Calculated properties

Crystal & Symmetry & Case & Functional & Remark & Result & measured \\
\hline
tetragonal diindium pentatelluride & I4/m & (100) surface plane, slab thickness = 12.0 Å & PBEsol & - & computed band gap 0.98 eV & - \\
zinc-blende mercury(II) telluride & - & - & LDA & doubtful & v$_L$ (polycrystal) 2.822 km s⁻¹; aggregate shear-wave velocity V$_S$ 1.276 km s⁻¹; elastic Debye temperature θ$_D$ 132.3 K & longitudinal speed of sound 2.76 km/s (298 K), Debye temperature 143 K (zincblende, T → 0 limit, from elastic constants, ultrasonic pulse superposition) \\
wurtzite cadmium(II) selenide & - & V$_\text{Cd}^{0}$, supercell of 36 atoms & LDA & - & computed maximum gap around the Fermi energy 0.609 eV; computed energy separation between the highest filled and lowest empty states 0.000 eV & undoped CdSe (P63mc): band gap 1.74 eV (300 K) \\
C49 titanium disilicide & Cmcm & Ta$_\text{Ti}$, on 1 of 10 sublattice sites & PBE & doubtful: it includes the strain energy of another functional's geometry & energy of substitution 0.75 eV & - \\
orthorhombic ordered InP$_{0.25}$As$_{0.75}$ & Amm2 & - & SevenNet-l3i5 (machine-learned potential) & - & compression modulus 50 GPa & - \\
rhombohedral In$_2$AlGaO$_6$ & R3 & - & PBEsol & - & volume 11.0 Å3/atom & - \\
Mo$_4$SeS$_3$Te$_4$ & - & nanosheet & PBEsol & doubtful: the cell and its end members may not have kept one structure & E$_{mix}$ (reference: MoSeTe and MoSTe sheets of the same type) -2.142 meV per atom & - \\
monoclinic Sc$_3$AlInN$_5$ & Cm & - & r²SCAN & - & effective mass of electrons 0.51 m_e & - \\